Calculated properties

[r2SCAN+rVV10] methylated amorphous SiO2 (a model of SiOCH), with 2.8 Si-CH3 and 1.4 OH per nm², reaction C4H10O3P* + H2 → BuPO3H2 + H* at a full inhibitor layer of butylphosphonic acid (bound by BuPO3H2 + OH* → PC4H10O3* + H2O; 0.7 per nm²), 1.45 nm² cell (remark: one patch of a glass that a learned potential made; the slab may have a lower form): product-state length of the newly formed H–Si bond = 1.47 angstrom
[DD-PBE0 + transition-state theory with r2SCAN prefactors] an O vacancy in amorphous InGaZnO4 (cooled at 270 K/ps), mean over samples (remark: a learned potential made the glass; not checked against measurements): log10 diffusion coefficient (cm²/s) of the defect with charge +2 at T = 100 °C = -21.1, log10 diffusion coefficient (cm²/s) of the defect with charge +2 at T = 200 °C = -16.9, log10 diffusion coefficient (cm²/s) of the defect with charge +2 at T = 300 °C = -14.1, log10 diffusion coefficient (cm²/s) of the defect with charge +2 at T = 400 °C = -12.2
[DD-PBE0 on HSE06 geometries] diamond cubic Si in Fd-3m, no. 227, C(Si)-Au(Si) complex, charge 0, spin 1/2, about Cs symmetry, nucleus: Si with 4 Si at 2.35 to 2.38 Å, 5.86 Å from the atom with the most spin, mean of 2 alike: spin density integrated over the atom's Voronoi cell = 0.034 electrons
[HSE06 ΔSCF on r2SCAN+rVV10 geometries] hydrogen-passivated Si0.5Ge0.5(100)-2×1 surface (one H on each dimer atom), C atom (in C3H7O; bonded to 3 H and C; one of 2 alike) of reacted acetone (turned into C3H7O (with H from the slab, on Si)), adsorbate coverage of 0.82 per nm² (remark: not checked against measurements; one random arrangement of the alloy; other products may be lower): core-level C 1s binding-energy shift (relative to C bonded to 3 H and C in gaseous acetone) = -1.80 eV